First-principles data

Within HSE06 hybrid DFT, RuPtGa2 (P4/mmm, tetragonal) is found to have a density of states within about 0.2 eV of the Fermi energy of 0.151 states/eV per atom.
Within DFT (PBEsol), Sc2InSe (R3m) is found to have a density of states within about 0.2 eV of the Fermi energy of 0.640 states/eV per atom, an average v_F of 3.382 10⁵ m/s, an arithmetic mean of the Voigt and Reuss shear moduli of 40.00 GPa, a Young's modulus E in the Hill approximation of 101.7 GPa, a C11 of 114.5 GPa and a C12 of 44.26 GPa.
MoGa2Al (I4/mmm, tetragonal) was studied in HSE06 hybrid DFT, where its density of states within about 0.2 eV of the Fermi energy equals 0.552 states/eV per atom, its average v_F equals 4.463 10⁵ m/s, its C11 equals 172.4 GPa, its C12 equals 202.8 GPa, its C13 equals 85.53 GPa and its C33 equals 270.6 GPa.
YPt4In (F-43m, cubic) was studied in DFT-LDA, where its density of states within about 0.2 eV of the Fermi energy equals 0.566 states/eV per atom.
Within rVV10, Sn2TaSe4Te2 (C2/m, monoclinic) ((001) biaxial strain, ε = +1%) is found to have a density of states within about 0.2 eV of the Fermi energy of 0.504 states/eV per atom, an elastic strain energy of 0.834 meV atom⁻¹ and an average of the two in-plane principal stresses (tension taken as positive) of 0.458 GPa.
InGa2BAs4 (R3m) (-1.6% biaxial strain in the (0001) plane) was studied in v2-sregTM, where its density of states within about 0.2 eV of the Fermi energy equals 0.030 states/eV per atom.
Within vdW-DF3-opt1, TiHfSi2 (Pmc2_1, orthorhombic) is found to have a density of states within about 0.2 eV of the Fermi energy of 0.282 states/eV per atom.
Within r²SCAN+rVV10, Sn3S2SeTe3 (R3, rhombohedral) is found to have a density of states within about 0.2 eV of the Fermi energy of 0.197 states/eV per atom, an arithmetic mean of the Voigt and Reuss shear moduli of 13.40 GPa, a Young's modulus E in the Hill approximation of 34.90 GPa, a C11 of 77.34 GPa, a C12 of 33.12 GPa and a C13 of 15.84 GPa.